Simulation summary

Compound & Symmetry & Case & Functional & Remark & Result \\
\hline
Ca4Cu & P-421c & Zn substituting for Cu, 25% Zn & DFT-PBEsol & - & DOS near EF (about ±0.4 eV) 0.967 states/eV per atom \\
Ti6Sn2O & P-3m1 & neutral Ti vacancy, 27-atom cell & DFT-PBEsol & - & DOS near EF (about ±0.4 eV) 1.027 states/eV per atom \\
hexagonal Ca2VIr3 & #194 & - & HSE03 & - & DOS near EF (about ±0.4 eV) 0.547 states/eV per atom \\
NiAs-type niobium(II) sulfide & - & N_S defect, 1 out of 18 & DFT-PBEsol & - & DOS near EF (about ±0.4 eV) 0.609 states/eV per atom \\
hexagonal Sc3CuZn3Si2 & #189 & - & MS2 & - & DOS near EF (about ±0.4 eV) 0.304 states/eV per atom \\
Y4RuNi3 & P4/mmm & neutral Ru-on-Ni antisite (site 1 of 2), 32-atom cell & hybrid DFT (HSE06) & - & DOS near EF (about ±0.4 eV) 0.452 states/eV per atom \\
orthorhombic Ta2NbW5 & #25 & neutral V_W defect (site 2 of 3), simulation box of 32 atoms & hybrid DFT (HSE06) & - & DOS near EF (about ±0.4 eV) 0.633 states/eV per atom \\
Pt3TeSe2S3 & Cm & - & rev-vdW-DF2 & - & DOS near EF (about ±0.4 eV) 0.255 states/eV per atom; formation energy referenced to the Cm phases of Pt3TeS5 and Pt3TeSe5 -2.528 meV atom⁻¹ \\
rhombohedral Hf3Ti4C7 & #166 & - & BEEF-vdW & - & DOS near EF (about ±0.4 eV) 0.165 states/eV per atom \\
monoclinic NbTi5C6 & #10 & - & hybrid DFT (HSE06) & - & DOS near EF (about ±0.4 eV) 0.160 states/eV per atom \\
Mg7Zn & P-6m2 & neutral Zn-on-Mg antisite (site 1 of 3), 48-atom cell & DFT (r2SCAN) & doubtful & DOS near EF (about ±0.4 eV) 0.305 states/eV per atom \\
tetragonal Ba2La4Sb3O2 & #139 & - & hybrid DFT (HSE06) & - & DOS near EF (about ±0.4 eV) 0.317 states/eV per atom \\
monoclinic W2MoAl8 & #12 & Cd_Al defect (next to 7 Al and 5 W), 1 out of 24 & optPBE-vdW & - & DOS near EF (about ±0.4 eV) 0.263 states/eV per atom \\
tetragonal EuRhAl4Si2 & #123 & Pd_Rh defect, 1 out of 4 & DFT-PBEsol & - & DOS near EF (about ±0.4 eV) 0.519 states/eV per atom; spin polarisation near the Fermi level 50.10 %; total spin moment per cell 27.44 μB; maximum local spin moment 6.744 μB \\
monoclinic Sr7Ca3 & #12 & - & hybrid DFT (HSE06) & - & DOS near EF (about ±0.4 eV) 0.981 states/eV per atom; Voigt–Reuss–Hill shear modulus 6.18 GPa; modulus of elasticity (Hill average) 15.97 GPa; Voigt-Reuss-Hill Poisson ratio ν_VRH 0.291 \\
Ba2CuO3 & Immm & - & r²SCAN+SOC & - & DOS near EF (about ±0.4 eV) 0.122 states/eV per atom \\
Sc5Ir3 & P-1 & neutral H interstitial, 32-atom cell & hybrid DFT (HSE06) & - & DOS near EF (about ±0.4 eV) 0.489 states/eV per atom \\
cubic Ta3Co & #223 & - & optB88-vdW & - & DOS near EF (about ±0.4 eV) 0.793 states/eV per atom \\
Ni3C & R-3c & Br substituting for C, 1 in 8 & DFT (r2SCAN) & - & DOS near EF (about ±0.4 eV) 0.604 states/eV per atom \\
hexagonal Sc2TeS & #194 & - & HISS & - & DOS near EF (about ±0.4 eV) 0.296 states/eV per atom \\
cubic Se (elemental selenium) & #221 & I_Se defect, 1 out of 32 & mTASK & - & DOS near EF (about ±0.4 eV) 0.466 states/eV per atom \\
cubic Au12Ge & #204 & Cu_Au defect, 1 out of 24 & WC & - & DOS near EF (about ±0.4 eV) 0.353 states/eV per atom \\
trigonal TiSnTaSe6 & #156 & - & DFT (LDA) & - & DOS near EF (about ±0.4 eV) 0.369 states/eV per atom \\
CrSi2-type tantalum digermanide & - & Na_Ta defect, 16.7% Na-doped & HSE12s & - & DOS near EF (about ±0.4 eV) 0.276 states/eV per atom \\